Compound & Space group & Case & Method & Result \\
\hline
monoclinic Ge$_{11}$Si & Cm & - & PBEsol & a-axis length 17.39 Å; lattice parameter b 4.013 Å; lattice constant c 8.025 Å; crystal density 5.040 g cm⁻³; average nearest-neighbor distance 2.442 Å; lattice angle β of the conventional cell 103.3 ° \\
tetragonal CdPbO$_2$ & P4mm & external pressure of 1 GPa & optB88-vdW & calculated minimum direct band gap 1.511 eV \\
rhombohedral MnRuO$_3$ & R3c & - & CHGNet 0.3.0 (machine-learned potential) & average volume per atom 11.0 Å³/atom \\
cubic Al$_4$Sb$_3$P & P$\bar{4}$3m & (001) in-plane biaxial strain of -3% & PBEsol & calculated minimum direct band gap 0.598 eV \\